Calculated properties

When the third intermediate in the aqueous cleavage of the Si-N bond of Si(NHSiH3)2F-NHSiH3 (a cluster model of silicon nitride) by water (helped by H3PO4) (3 further explicit waters, etchant at 1 mol/L, associative path; at this point: adduct) is calculated with ωB97M-V/SMD//B3LYP-D4, the WBI of the Si–N bond to the leaving group is 0.47, the central Si atomic charge (IAO) is 1.82 e, the leaving N atom charge (IAO) is -0.94 e and the Si–O Wiberg index for the newly created bond is 0.64.
We ran r²SCAN on r²SCAN+rVV10 geometries on the reaction Si-H + H2S → Si-SH + H2 of one molecule with one Si-H bond in amorphous SiN:H containing 20 at.% hydrogen (modeled as Si44N62H26) (mean over 3 typical bonds) (remark: barely checked against measurements; the glass is a bond-switching model; probably about 0.2 eV too low, to judge by coupled cluster on molecules; at some sites it includes the molecule's move from another atom, where it may react more easily) and found that its reaction barrier measured from the molecule's most stable state beside the bond is 1.36 eV.
When Si on C's site near the interface of SiO2 on the polar faces of 4H-SiC (3.8 Å into the 4H-SiC from interface 1, the Si face, (0001), of 4H-SiC against SiO2, at a site bonded to 4 Si) is calculated with HSE (remark: one site in one model; this method missed its lab check), the optical charge-transition level from charge +1 to 0, relative to the 4H-SiC VBM is 0.64 eV, the Franck-Condon shift in the final state of the +1 → 0 charge transition is 0.39 eV, the optical charge-transition level from charge 0 to +1, relative to the 4H-SiC VBM is -0.05 eV, the Franck-Condon shift in the final state of the 0 → +1 charge transition is 0.30 eV and the configuration-coordinate difference ΔQ between the +1 and 0 charge states is 0.9 amu^½ Å.
When a vacancy–Mg defect pair (V_N–Mg_Ga) in GaN (gallium nitride) (charge +2, atom: N with 3 Ga at 1.90 to 1.94 Å and 1 Mg at 1.97 Å, 2.0 Å from the defect) is calculated with r²SCAN, the ground-state partial charge on nitrogen from Bader analysis is -1.74 e and the change in N Bader charge relative to the perfect crystal is -0.13 e.
We ran HSE on a Si dangling bond (backed by three N) with added O near the interface of SiO2 on Si3N4 (2.0 Å into the amorphous Si3N4 from interface 1) (remark: one site in one model; the defect moves or rebonds away from this site) and found that its net magnetic moment (spin only) in charge state 0 is 1 Bohr magnetons, its nearest-neighbor distance of the O atom, to H, charge state 0 is 0.975 angstrom, its net atomic charge on the O atom from IAO population analysis, charge state 0 is -0.85 e and its highest Hirshfeld atomic spin density, on N, q = 0 is 0.69 Bohr magnetons.
We ran optB88-vdW//rev-vdW-DF2 on the reaction MoCp(CO)2(NO)(g) + 5 H2O2(g) → Mo(s) + 6 CO2(g) + CO(g) + 15/2 H2(g) + 1/2 N2(g) (remark: this method missed its lab check, putting depositions too far uphill) and found that its reaction energy without zero-point or thermal corrections is -13.76 eV, its reaction free energy ΔG(T = 200 °C, pi = 1 bar for each gas) is -20.35 eV, its reaction free energy ΔG(T = 300 °C, pi = 1 bar for each gas) is -21.42 eV and its reaction free energy ΔG(T = 400 °C, pi = 1 bar for each gas) is -22.49 eV.
When the gas-phase dissociative ionization e⁻ + InMe2(tBu) → InMe(tBu) + CH3⁺ + 2 e⁻ is calculated with B2GP-PLYP-D3(BJ)//ωB97X-D3(BJ) (remark: not checked against measurements), the thermochemical threshold at 0 K is 12.33 eV.
We ran r²SCAN on an In atom (bonded to 6 O; 3.05 Å from the defect) at interstitial H (charge +1; as a hydroxyl; nearest metals Zn at 2.4 Å, In at 2.7 Å, In at 2.9 Å, In at 2.9 Å and In at 2.9 Å) in a-InGaZnO (In:Ga:Zn = 5:1:3) (remark: such values missed their lab check, which had only other elements; a learned potential made the glass; includes a lasting rearrangement of the glass) and found that its QCC C_Q for In-115 is -209 MHz and its electric field gradient asymmetry parameter is 0.29.
We ran r²SCAN on r²SCAN+rVV10 geometries on a C atom (bonded to N and 2 C; C-N 1.37 Å, C-C 1.40 to 1.41 Å) of intact adsorbed benzotriazole on clean Cu(111) surface (coverage 1.14 per nm²) and found that its Bader effective charge of carbon in the ground state is 0.44 e, its QTAIM charge of C in the presence of the core hole, including the hole's charge is -0.83 e and its Bader electron gain ΔN of the adsorbate in response to core ionization (overestimates the transferred charge) is 0.83.
We ran RPBE-D3//r²SCAN+rVV10 on SF4 adsorbed on the hydrogen-terminated Si0.5Ge0.5(100) surface with a (2×1) dimer reconstruction and a single H on each dimer atom (coverage 0.82 per nm², reacted: split into SF3 (on Ge) and F (on Si), 1 S-F bond opened) (remark: not checked against measurements; one random arrangement of the alloy; other products may be lower) and found that its reactive adsorption energy relative to the gas-phase molecule (negative = exothermic) is -1.74 eV.
When the bcc tungsten (110) junction with an approximately 10 Å thick melt-quenched W2B film at the interface (the lowest in energy of 3 small samples, listed from the bottom up, close-packed rows parallel) is calculated with r²SCAN (remark: this method missed its lab check; a learned potential made the glass; the film has reacted with the leads; it has moments that may be an artifact), the unrelaxed work of separation at the weakest rigid cut is 6.28 J/m^2, the relaxed work of separation at the weakest unrelaxed cut is 5.45 J/m^2, the rigid work of separation between the lower W and the W2B is 6.29 J/m^2 and the rigid work of adhesion of the W2B/top W interface is 6.86 J/m^2.
We ran rev-vdW-DF2 on Hf(NH2)Cl2 adsorbed on Hf/N-terminated HfN(100) and found that its Bader net charge Q_ads is -0.55 e, its adsorbate-induced work function change, one adsorbate per 1.03 nm² is 0.37 eV and its upper end of the adsorbate's harmonic vibrational spectrum is 3412 1/cm.